First-principles data

ZrTi5 [P-62m], (10-10) surface, 8.9 Å film; DFT-LDA; density of states N(E) averaged over approximately EF ± 0.2 eV 1.651 states/eV per atom
Y5Ru4Ga(1 1 0) slab [P4/mmm, No. 123], t_film = 9.6 Å; r²SCAN; nearest-neighbor distance averaged over all atoms 2.857 Å; film thickness t from the outermost nuclear positions 7.610 Å; smallest interatomic separation 2.760 Å
V7Co [Im-3m, No. 229]; GGA-PBEsol; density of states N(E) averaged over approximately EF ± 0.4 eV 1.300 states/eV per atom
La8GeSe4S3 [R-3m, No. 166], Br incorporated on the Se sublattice (site 2 of 2), 25% Br doping; DFT-LDA; density of states N(E) averaged over approximately EF ± 0.4 eV 0.406 states/eV per atom
ordered Ta0.75Nb0.25Co3 [P-6m2, No. 187], neutral Co on the Ta site (site 2 of 2), supercell size: 48 atoms; r²SCAN (remark: doubtful); total spin moment per cell 28.03 μ_B
Y4Ag3Zn [P4/mmm], (110) surface, 5.0 Å film; HSE (remark: doubtful: it includes the strain energy of another functional's geometry); surface formation energy 1.09 J m-2
TiVO4(1 1 0) slab [C222_1, No. 20], t_film = 4.6 Å; r2SCAN+D3(BJ); net magnetization 0.17 Bohr magnetons per atom
Ti4C2PSe [P-6m2], (11-20) surface, 8.0 Å film; r2SCAN+SOC; density of states N(E) averaged over approximately EF ± 0.2 eV 0.453 states/eV per atom
BaCdOS [P6_3mc, No. 186]; MS1; theoretical Eg 2.45 eV
NbWCr2 [P4/mmm, No. 123], Hf incorporated on the W sublattice, 1 of 8 replaced; r2SCAN+SOC (remark: doubtful: it includes the strain energy of another functional's geometry); energy of substitution 0.42 eV
Ti3Ag3S8 [R-3m, No. 166], Nb incorporated on the Ti sublattice, 1 of 6 replaced; PET-MAD-S 1.6 (machine-learned potential); energy of substitution 0.92 eV
V2GaC MAX phase(10-10) slab, t_film = 12.6 Å; PET-OMat-S (machine-learned potential); surface formation energy 2.78 J m-2
Mg3PdZn(1 1 0) slab [C2/m, No. 12], t_film = 8.7 Å; HSE (remark: doubtful: it includes the strain energy of another functional's geometry); surface formation energy 0.89 J m-2
BaYZn2Ge2 [P-3m1], (11-20) surface, 8.5 Å film; r²SCAN; WF 3.29 eV
Hf3FeCo2 [P-3m1, No. 164], neutral Hf on the Co site (site 2 of 3), supercell size: 36 atoms; PBEsol+DMFT; largest screened d-shell local moment in the paramagnetic phase 0.507 μ_B; largest instantaneous d-shell magnetic moment 1.702 μ_B
RhIn2S4 [Imma, No. 74], neutral vacancy on the In sublattice (4-fold site), supercell size: 28 atoms; r²SCAN; mean radial shift ⟨Δr⟩ of the defect's first neighbours (negative if inward) -0.009 Å; max. displacement of host atoms 0.202 Å
Ti2Mn2IrCoGe2 [P-4m2, No. 115], Au incorporated on the Co sublattice, 1 of 4 replaced; r2SCAN+rVV10 (remark: doubtful: the run may have ended in a false, metastable or unconverged electronic or spin state); density of states N(E) averaged over approximately EF ± 0.4 eV 0.448 states/eV per atom; spin polarization near the Fermi level 4.31 %; total spin moment per cell 8.215 μ_B; maximum local spin moment 2.943 μ_B
ZrNi5As [P4/mmm, No. 123], Ga incorporated on the As sublattice, 1 of 4 replaced; MS0 (remark: doubtful: it includes the strain energy of another functional's geometry); energy of substitution 0.15 eV
BaZrN2, (100) film, thickness ≈ 10 Å, Sr substituted for the outermost Ba; HSE; theoretical Eg 1.98 eV
Cd2ZnTe3 [C2], (100) surface, 20.2 Å film; HISS+SOC; theoretical Eg^dir 2.014 eV
MgLaPd4In2(11-20) slab [R-3m, No. 166], t_film = 6.8 Å; DFT-LDA; theoretical Eg 0.00 eV
CaTi2Ir3 [P4/mmm, No. 123], neutral vacancy on the Ca sublattice, supercell size: 54 atoms; rMS-RPBEl; density of states N(E) averaged over approximately EF ± 0.4 eV 0.499 states/eV per atom
Hf4InN3 [P6_3/mmc, No. 194], neutral In on the Hf site (6-fold site), supercell size: 48 atoms; HSE; density of states N(E) averaged over approximately EF ± 0.4 eV 0.179 states/eV per atom
double perovskite La2MnNiO6(0 1 0) slab [P2_1/c, No. 14], t_film = 8.1 Å; GGA-PBEsol; maximum local spin moment 2.606 μ_B